Simulation summary

formula  system  theory  remark  mean effective coordination number of Dy  mean bond length of Dy [Å]  mean Bader charge of Dy [e]  shortest distance from Dy to Dy [Å]  shortest distance from Dy to O vacancy [Å]  mean change in the bond vectors far from the dopants [Å]
a free-standing (-111) film of 6 cation layers cut from monoclinic (P21/c) Hf0.5Zr0.5O2  Hf and Zr in alternate planes, bare, doped with 2 Dy for Hf and 1 O vacancy per 44 Å² cell, dopants in the second cation layer  r2SCAN+rVV10  not checked against measurements; includes a move of the O vacancy to the surface  7.05  2.290  2.12  3.64  4.52  0.08